Calculated properties

| Formula | Symmetry | Theory | Spin splitting of the valence band [meV] | Valence-band linear Rashba/Dresselhaus spin-splitting coefficient [eV Å] | Conduction band spin-splitting energy [meV] | Conduction band spin splitting parameter α_c [eV Å] |
|---|---|---|---|---|---|---|
| Li₂MoO₆Te | P2₁/c | r2SCAN + SOC | 0.00 | 0.00 | 0.00 | 0.00 |
| Br₈K₂Mg₃ | C2/m | r2SCAN + SOC | 0.00 | 0.00 | 0.00 | 0.00 |
| BKNa₂O₃ | Pmmn | r2SCAN + SOC | 0.00 | 0.00 | 0.00 | 0.00 |
| Bi3InS6 | P21/m | r2SCAN + SOC | 0.00 | 0.00 | 0.00 | 0.00 |